Simulation summary

Compound; Space group; Functional; Cell volume per atom [Å3/atom]
GeSnO4; Pmmm; MACE-MPA-0 (machine-learned potential); 11.2